{"compound": "monoclinic Ni3Sn4(100) on an α-BiNbO4(100) substrate", "method": "r2SCAN+rVV10", "shortest interatomic distance across the interface [Å]": 1.89}
{"compound": "Fd-3m C(110) on P21/c As2Se3(010)", "method": "r2SCAN+rVV10", "shortest interatomic distance across the interface [Å]": 2.03}
{"compound": "hexagonal Zr5Al3C(10-11) on a trigonal selenium(10-10) substrate", "method": "r2SCAN+rVV10", "shortest interatomic distance across the interface [Å]": 2.08, "interfacial dipole [eV]": -1.22}
{"compound": "cubic lanthanum tristannide (111) on a rhombohedral antimony telluride (0001) substrate", "method": "r2SCAN+rVV10", "shortest interatomic distance across the interface [Å]": 3.34, "interfacial dipole [eV]": -0.45}
{"compound": "tetragonal Ba2Nb5O9(001) on a monoclinic arsenic triselenide (010) substrate", "method": "r2SCAN+rVV10", "shortest interatomic distance across the interface [Å]": 3.07, "interfacial dipole [eV]": -2.50}
{"compound": "monoclinic Co2Al9(001) on a tetragonal InGaSb2(001) [zincblende (100)] substrate", "method": "r2SCAN+rVV10", "shortest interatomic distance across the interface [Å]": 2.35, "interfacial dipole [eV]": 0.08}
{"compound": "Fm-3m Co(100) on P-4m2 Si3Ge(110) [diamond structure (100)]", "method": "r2SCAN+rVV10", "shortest interatomic distance across the interface [Å]": 2.32, "interfacial dipole [eV]": -0.44}
{"compound": "rhombohedral Bi3Se4(0001) on a monoclinic Bi2Se3O10(110) substrate", "method": "r2SCAN+rVV10", "shortest interatomic distance across the interface [Å]": 2.96, "interfacial dipole [eV]": -0.08}
{"compound": "B2 ErMg(100) on a hexagonal indium nitride (11-20) substrate", "method": "r2SCAN+rVV10", "shortest interatomic distance across the interface [Å]": 2.09, "interfacial dipole [eV]": -1.41}
{"compound": "hexagonal LaZn5(10-10) on a tetragonal copper cadmium tin sulfide (001) substrate", "method": "r2SCAN+rVV10", "shortest interatomic distance across the interface [Å]": 2.39, "interfacial dipole [eV]": -1.73}
{"compound": "C15 MgCu2(110) on a cubic SiGe(110) substrate", "method": "r2SCAN+rVV10", "shortest interatomic distance across the interface [Å]": 2.31, "interfacial dipole [eV]": -0.76}
{"compound": "Pm-3m Cu3Au(111) on P63/mmc Sc2O2S(0001)", "method": "r2SCAN+rVV10", "shortest interatomic distance across the interface [Å]": 2.07, "interfacial dipole [eV]": 1.04}